Calculated properties

The reaction Ru(tmm)(CO)3 → Ru(tmm)(CO)2* + CO (Ru(tmm)(CO)3 = tricarbonyl(trimethylenemethane)ruthenium) at a full inhibitor layer of bis(dimethylamino)dimethylsilane (bound by SiMe2(NMe2)2 + H* → SiC4H12N* + C2H7N; 0.7 per nm²) on methylated a-SiO2 (SiOCH model) with 2.8 Si-CH3 and 1.4 OH per nm² (lateral cell area 1.45 nm², under 10 Pa of gas) was studied in transition-state theory on rev-vdW-DF2//r2SCAN+rVV10 (remark: not checked against measurements; from a constrained structure, not a true saddle; one patch of a glass that a learned potential made; the constraint may raise the top; the slab may have a lower form; with estimated vibrations), where its log10 of the net rate per site in s⁻¹ at 150 °C, ignoring competing reactions equals -28.4, its log10 of the net rate per site in s⁻¹ at 250 °C, ignoring competing reactions equals -23.1 and its log10 of the net rate per site in s⁻¹ at 350 °C, ignoring competing reactions equals -19.4.
The reaction N-H* + MoOF4 → N-MoOF3* + HF on OH- and NH-terminated β-Si3N4(0001) (6.0 OH/nm², 6.0 NH/nm²) (lateral cell area 1.50 nm², under 10 Pa of gas) was studied in transition-state theory on rev-vdW-DF2//r2SCAN+rVV10 (remark: this method missed its lab check on sticking probabilities; a lower path may exist; includes a surface proton's move; other bonds change too; the slab has a lower form; with estimated vibrations), where its log10 of the net rate per site in s⁻¹ at 150 °C, ignoring competing reactions equals -17.4, its log10 of the net rate per site in s⁻¹ at 250 °C, ignoring competing reactions equals -14.1, its log10 of the net rate per site in s⁻¹ at 350 °C, ignoring competing reactions equals -11.8 and its log10 of the net rate per site in s⁻¹ at 450 °C, ignoring competing reactions equals -10.1.
Within transition-state theory on rev-vdW-DF2//r2SCAN+rVV10, the reaction HfCl4 → HfCl3* + Cl* at a full inhibitor layer of methanethiol (bound by MeSH → CH3S* + ½ H2; 6.3 per nm²) on bare Ru(0001) surface (lateral cell area 1.57 nm², under 10 Pa of gas) (remark: not checked against measurements; an unconfirmed saddle; the product can fall back, so it assumes a further step that takes 1 s; with estimated vibrations) is found to have a log10 of the net rate per site in s⁻¹ at 150 °C, ignoring competing reactions of -9.6, a log10 of the net rate per site in s⁻¹ at 250 °C, ignoring competing reactions of -10.3 and a log10 of the net rate per site in s⁻¹ at 350 °C, ignoring competing reactions of -10.7.